DFT results

1. Ni3Al [Pm-3m], interstitial Cl, most stable site, Cl taken from HCl with release of H2: RPBE on rescaled r2SCAN geometries (remark: not checked against measurements; run without spin, though r2SCAN would give the crystal moments; the small cell strains the interstitial, raising its energy) solution energy (without zero-point energy) 5.05 eV, solution energy (with zero-point energy from r2SCAN) 5.07 eV
2. V_O–H complex near the a-Al2O3/a-InGaZnO4 interface, 2.0 Å into the amorphous Al2O3 from interface 2: TASK (remark: one site in one model; one charge is only metastable; the passivant doesn't stay bonded at the defect; a nearby site is lower; a lower state of another sort isn't counted; includes a wider rearrangement of the stack; the same calculation in HSE06 missed its lab check) transition level above valence band of amorphous InGaZnO4 (+3/+2) 3.63 eV
3. amorphous 1:2:1 indium-gallium-zinc oxide, O atom (bonded to 1 In and 2 Ga; 3.25 Å from the defect) at an O vacancy holding two H (charge +2; as one H on metal and a hydroxyl; the missing O was bonded to 1 In, 2 Ga and 1 Zn; nearest metals Ga at 1.7 Å, Ga at 2.2 Å, In at 2.4 Å, Zn at 2.5 Å and Zn at 3.6 Å): HSE06 on r2SCAN geometries (remark: such values missed their lab check; a learned potential made the glass) quadrupole coupling C_Q of ¹⁷O 5.58 MHz
4. wurtzite Al0.83Sc0.17N with Lu on 2.08% of the cation sites, stress-free, one quasi-random Al39Sc8LuN48 cell, single domain: HSE06 (remark: not checked against measurements) elastic constant C11 345 GPa, elastic constant C12 144 GPa, elastic constant C13 127 GPa, elastic constant C33 278 GPa, elastic constant C44 107 GPa
5. β-Ga2O3, Cu at the Ga position (Cu_Ga), on the 4i site with 6 O neighbours at a mean 2.00 Å, in the growth that favours it most, with chemical potentials relative to the elements of -0.47 eV for Cu and -3.57 eV for Ga: r2SCAN with HSE06 band edges (remark: not checked against measurements) formation energy with Fermi level at valence band top (charge 0) 0.95 eV, formation energy with Fermi level at valence band top (charge -1) 3.60 eV, formation energy with Fermi level at valence band top (charge -2) 8.41 eV, formation energy with Fermi level in mid gap 0.95 eV
6. a-SiO2 with an OH site density of 4.1 sites/nm², reaction [C4H9O3P]H* + MoO2Cl2 → [C4H9O3P]MoO2Cl* + HCl at a full inhibitor layer of butylphosphonic acid (bound by BuPO3H2 + OH* → PC4H10O3* + H2O; 3.4 per nm²), 1.45 nm² cell, gas at 10 Pa: transition-state theory on optB88-vdW//r2SCAN+rVV10 (remark: not checked against measurements; a chelated product may be lower; one patch of a glass that a learned potential made; the slab has a lower form; with estimated vibrations) log10 of the net rate per site in s⁻¹, ignoring competing reactions (250 °C) 3.6, log10 of the net rate per site in s⁻¹, ignoring competing reactions (400 °C) 2.8, log10 of the net rate per site in s⁻¹, ignoring competing reactions (550 °C) 2.3
7. CH2CNCH2 on the Al-terminated (001) surface of θ-phase CuAl2: r2SCAN+rVV10//rev-vdW-DF2 (remark: the same calculation in rev-vdW-DF2 missed its lab check; the surface itself rearranges) formation energy (against CH4(g), NH3(g) and H2(g)) 3.16 eV
8. Cu [Fm-3m], solute In on the (100) surface, unreconstructed, with the step along [011], on the vicinal (9 -1 1) surface with terraces 11.4 Å wide, one In per 7.6 Å of step, relative to In in place of a top-layer Cu atom in the terrace's middle: r2SCAN+rVV10 on rescaled PBEsol geometries (remark: not checked against measurements) site energy (in place of a step-edge Cu atom) -0.05 eV, site energy (in place of a top-layer Cu atom at the step's foot) 0.30 eV, site energy (attached to the step as an adatom, with the extra Cu atom at the bulk's energy) 0.08 eV, site energy (as an adatom on the terrace, with the extra Cu atom at the bulk's energy) 0.44 eV